Calculated properties

Within r2SCAN+rVV10, AgScSe2 (space group P-3m1) is found to have a shear modulus G of 25 GPa and a Young's modulus E of 67 GPa.

Ag2Zn2TeO6 (space group C2/m) was studied in r2SCAN meta-GGA, where its bulk elastic modulus equals 77 GPa.

the (001) Ta3GaN surface (space group Cmcm) (sites: 1) was studied in RPA, on RPBE's structures, where its hydrogen adsorption energy in the random phase approximation equals -1.05 eV.

Within r2SCAN meta-GGA, epsilon carbide (Fe3C) is found to have a mass density of 7.33 g cm⁻³, a ΔE vs. competing phases of 149 meV per atom, an atomisation energy per atom of 5.25 eV atom⁻¹ and a density of states at the Fermi level of 0.57 per eV per atom. In experiments on Fe3C (cementite, Pnma), the density is 7.67 g/cm³ (300 K, powder X-ray diffraction).

Li2SrSiO4 (space group P3121) was studied in r2SCAN meta-GGA, where its bulk elastic modulus equals 96 GPa.

Within r2SCAN meta-GGA, interstitial Ni in Hf6C5 (space group C2/m) is found to have a single-atom nickel binding energy in the host of -2.05 eV, a partial atomic volume of a single added Ni atom of 9.7 Å3 and a M_tot(host cell + one Ni atom) − M_tot(host cell) of 0.00 μ_B.

Within r2SCAN meta-GGA, the (010) surface of Ca7Pb3O2 (space group Cmmm) is found to have a r2SCAN molecular adsorption energy of NH3 of -0.84 eV.

Within r2SCAN meta-GGA, NbCoB2 (space group Pnma) is found to have a bulk elastic modulus of 277 GPa.